Calculated properties

trigonal Mn3CoIr4 in P-3m1 / r²SCAN / theoretical energy gap 0.0 eV
trigonal Rh2ZrS5 in P3 / r2SCAN+rVV10 / formation energy from the elements -1.0 eV per atom
hexagonal Sr3ZrO5 in P-6m2 / r²SCAN / mass per unit volume 4.89 g/cc / ΔE vs. competing phases 262 meV atom⁻¹ / cohesive energy Ec 5.86 eV per atom
AuVSe3 in P2/m / r2SCAN+rVV10 (remark: the magnetic order is undecided) / largest local moment 1.32 μB / magnetization 0.11 T / unsigned degree of spin polarisation at EF 44 % / energy gain of the FM state over the most stable alternative spin configuration 0.0 meV per magnetic atom
hexagonal Cr3GeTe3 in P63/m / r²SCAN / bulk modulus B 42 GPa
cubic CuScCr4S8 in F-43m / r²SCAN / bulk modulus B 92 GPa
Tl2BaGeTe4 in I-42m / r²SCAN / formation energy from the elements -0.7 eV per atom
NiGaF5 in P21/c / r2SCAN+U / net magnetic moment μ 0.0 μB per atom
MgRu5 in C2/m / r²SCAN / net magnetic moment μ 0.0 μB per atom
orthorhombic Mn4NiSi5 in P212121 / r²SCAN / bulk modulus B 175 GPa
orthorhombic LaCoNi4 in Cmmm / r²SCAN / volume 14 Å³ per atom
triclinic CaNb2S6 in P-1 / r²SCAN / formation energy from the elements -1.3 eV per atom